At the GGA-PBEsol level, Ni5Si (Cmmm) shows a lowest optical phonon at the zone centre (negative if imaginary) of 186.7 cm⁻¹.